Simulation summary

Q: What does LAK with a full core hole on r2SCAN geometries give for an O atom (neighbours Ga at 2.03 Å (which has 5 O), In at 2.09 Å (5 O), In at 2.16 Å (4 O), Zn at 2.21 Å (4 O)) in low-density amorphous InGaZnO₄ (4.75 g/cm³) (undefected host, quenched structure no. 1, broadening width 1 eV, energies corrected to reproduce the experimental peak in ZnO) (remark: not checked against measurements; a learned potential made the glass)?
A: The peak cross-section of the O K-edge absorption (1st of 3 peaks) is 0.97 Mb, the peak cross-section of the O K-edge absorption (2nd of 3 peaks) is 0.94 Mb and the peak cross-section of the O K-edge absorption (3rd of 3 peaks) is 0.65 Mb.

Task: estimate the r2SCAN with half a core hole result for an O atom (neighbours Ga at 1.93 Å (which has 4 O), Ga at 1.96 Å (3 O), Ga at 2.01 Å (4 O), In at 2.41 Å (5 O); 2.36 Å from the defect) at an O vacancy (charge 0; the missing O was bonded to 3 Ga; nearest metals Ga at 1.4 Å, Ga at 1.7 Å, Ga at 2.1 Å, Ga at 3.5 Å and Ga at 3.5 Å) in amorphous In-Ga-Zn-O (In:Ga:Zn = 1:3:2) (broadening of 1 eV, energy axis shifted so the ZnO peak matches experiment) (remark: not checked against measurements; a learned potential made the glass).
Answer: peak cross-section of the O K-edge absorption (1st of 4 peaks) 1.26 Mb, peak cross-section of the O K-edge absorption (2nd of 4 peaks) 1.08 Mb, peak cross-section of the O K-edge absorption (3rd of 4 peaks) 1.00 Mb and peak cross-section of the O K-edge absorption (4th of 4 peaks) 0.46 Mb

Task: estimate the r2SCAN with half a core hole result for an O atom (of a hydroxyl; neighbours Zn at 2.05 Å (which has 4 O), Zn at 2.05 Å (4 O), Zn at 2.15 Å (4 O); H at 0.987 Å; 0.99 Å from the defect) at interstitial H (charge +1; as a hydroxyl; nearest metals Zn at 2.5 Å, Zn at 2.5 Å, Zn at 2.6 Å, Zn at 2.7 Å and Ga at 3.2 Å) in amorphous In-Ga-Zn-O (In:Ga:Zn = 1:1:4) (broadening of 1 eV, energy axis shifted so the ZnO peak matches experiment) (remark: not checked against measurements; a learned potential made the glass).
Answer: peak cross-section of the O K-edge absorption (the only peak) 1.74 Mb

Task: estimate the r2SCAN with half a core hole result for an O atom (neighbours Ga at 1.84 Å (which has 5 O), Ga at 1.85 Å (4 O), Zn at 2.12 Å (5 O), Zn at 2.29 Å (5 O)) in amorphous In-Ga-Zn-O (In:Ga:Zn = 2:1:2) (undefected host, quenched structure no. 4, broadening width 1 eV, energies corrected to reproduce the experimental peak in ZnO) (remark: not checked against measurements; a learned potential made the glass).
Answer: peak cross-section of the O K-edge absorption (1st of 2 peaks) 1.32 Mb and peak cross-section of the O K-edge absorption (2nd of 2 peaks) 1.27 Mb

Q: What does r2SCAN with half a core hole give for an O atom (neighbours Ga at 1.81 Å (which has 4 O), In at 2.12 Å (5 O), In at 2.12 Å (6 O)) in a-In-Ga-O (cation ratio In:Ga = 1:1) (quenched structure 2 without defects, reorganized into a lower-energy form, spectrum broadened by 1 eV, energy scale aligned using the measured ZnO peak) (remark: not checked against measurements; a learned potential made the glass)?
A: The peak cross-section of the O K-edge absorption (1st of 4 peaks) is 0.90 Mb, the peak cross-section of the O K-edge absorption (2nd of 4 peaks) is 1.08 Mb, the peak cross-section of the O K-edge absorption (3rd of 4 peaks) is 0.49 Mb and the peak cross-section of the O K-edge absorption (4th of 4 peaks) is 0.51 Mb.

Task: estimate the r2SCAN with a full core hole result for an O atom (neighbours In at 2.10 Å (which has 6 O), In at 2.19 Å (6 O), In at 2.19 Å (6 O)) in amorphous In₂O₃ (a-In₂O₃) (undefected host, quenched structure no. 4, broadening width 1 eV, energies corrected to reproduce the experimental peak in ZnO) (remark: not checked against measurements; a learned potential made the glass).
Answer: peak cross-section of the O K-edge absorption (1st of 5 peaks) 0.98 Mb, peak cross-section of the O K-edge absorption (2nd of 5 peaks) 0.65 Mb, peak cross-section of the O K-edge absorption (3rd of 5 peaks) 0.85 Mb, peak cross-section of the O K-edge absorption (4th of 5 peaks) 0.37 Mb and peak cross-section of the O K-edge absorption (5th of 5 peaks) 0.44 Mb

Q: What does LAK with a full core hole on r2SCAN geometries give for an O atom (neighbours Zn at 2.02 Å (which has 4 O), In at 2.15 Å (5 O), In at 2.15 Å (6 O), In at 2.17 Å (5 O)) in amorphous In-Ga-Zn-O (In:Ga:Zn = 1:1:2) (undefected host, quenched structure no. 2, broadening width 1 eV, energies corrected to reproduce the experimental peak in ZnO) (remark: not checked against measurements; a learned potential made the glass)?
A: The peak cross-section of the O K-edge absorption (1st of 3 peaks) is 0.85 Mb, the peak cross-section of the O K-edge absorption (2nd of 3 peaks) is 0.82 Mb and the peak cross-section of the O K-edge absorption (3rd of 3 peaks) is 0.80 Mb.

Q: What does r2SCAN with a full core hole give for an O atom (neighbours Ga at 1.84 Å (which has 4 O), In at 2.17 Å (6 O), In at 2.22 Å (6 O)) in amorphous In-Ga-Zn-O (In:Ga:Zn = 2:2:1) (undefected host, quenched structure no. 3, broadening width 1 eV, energies corrected to reproduce the experimental peak in ZnO) (remark: not checked against measurements; a learned potential made the glass)?
A: The peak cross-section of the O K-edge absorption (1st of 2 peaks) is 1.16 Mb and the peak cross-section of the O K-edge absorption (2nd of 2 peaks) is 0.85 Mb.